When a free-standing (110) film of 4 cation layers cut from tetragonal (P42/nmc) ZrO2 (indexed on a 3.6 × 3.6 × 5.2 Å cell, in-plane lattice relaxed, with areas as cut, bare, held to its symmetry) is calculated with one-shot HSE06 on r2SCAN+rVV10 orbitals and geometries (remark: not checked against measurements; keeps its phase only while its symmetry is held), the surface energy (mean of both faces) is 1.91 J/m2 and the energy relative to the bulk monoclinic (P21/c) phase is 886.6 meV per cation. We ran LDA on r2SCAN+rVV10 geometries on a freestanding Hf0.5Zr0.5O2 membrane with (010) faces and 6 cation layers, derived from the polar oIII polymorph (Pca2_1) (polar axis [001], Hf planes alternating with Zr planes, NH-for-O substitution at a coverage of 1 per 27 Å² on each surface) (remark: not checked against measurements) and found that its surface energy (mean of both faces, relative to the crystal and free NH3 and H2O at 0 K) is 2.85 J/m2, its energy relative to the bulk monoclinic (P21/c) phase and free NH3 and H2O at 0 K is 831.3 meV per cation, its energy of the crystal that it was cut from relative to the bulk monoclinic (P21/c) phase is 43.3 meV per cation and its energy change from the bare film (per O replaced by NH, taking up NH3 and giving off H2O, negative if favorable) is 1.372 eV. When a freestanding polar orthorhombic (Pmn2_1) HfO2 (100) slab with 5 cation layers (clean slab, indexed to a 3.4 × 5.1 × 3.8 Å bulk cell) is calculated with HSE06 on r2SCAN+rVV10 geometries (remark: not checked against measurements), the surface energy (mean of both faces) is 1.89 J/m2, the energy relative to the bulk monoclinic (P21/c) phase is 1051.3 meV per cation, the energy of the crystal that it was cut from relative to the bulk monoclinic (P21/c) phase is 135.6 meV per cation and the magnitude of the difference between its faces' vacuum levels is 0.00 eV.